{"compound": "Co (cobalt)", "space_group": "P4₁32", "system": "-4.5% biaxial strain parallel to (110)", "method": "DFT-HSE06", "calculated energy band gap [eV]": 0.0, "measured": "unstrained Co (P63/mmc): band gap = 0 eV (a metal, no gap)"}
{"compound": "VRhAu", "space_group": "I4mm", "system": "in the NbRhAu lattice", "method": "vdW-DF-cx", "calculated energy band gap [eV]": 0.0}
{"compound": "CaBNO5", "space_group": "P3121", "method": "DFT-PBEsol", "calculated energy band gap [eV]": 3.1}
{"compound": "orthorhombic-I zirconia", "space_group": "Pbca", "system": "+3% shear, axes [010] and [001]", "method": "GW (G0W0@r²SCAN)", "calculated energy band gap [eV]": 5.3, "measured": "unstrained ZrO2 (phase not stated): band gap = 5.83 eV"}